Simulation summary

Formula	Symmetry	Case	Theory	Frequency of the lowest Γ-point optical mode (negative values denote imaginary frequencies) [1/cm]
AlScPt₂Ga₂	P3̄m1	-	PET-MAD-S 1.6 (machine-learned potential)	39.65
TiTaNiSi₅	P4/mmm	-	PBEsol	-147.9
V4MoSi3C8	P3m1	-	PET-OMat-S (machine-learned potential)	47.50
Co₂Au₆Ni	Fmmm	-	EAM (force field)	68.13
InYAl₂N₄	P3m1	(0001) biaxial strain, ε = -1.5%	PBEsol	43.00
Mn₂NiZnC	P4/mmm	-	PBEsol	143.3
MgZn₅SeTe₅	P3m1	-	PET-OMat-S (machine-learned potential)	21.99
ZnAlAsSe	R3m	-	PET-OMat-S (machine-learned potential)	63.17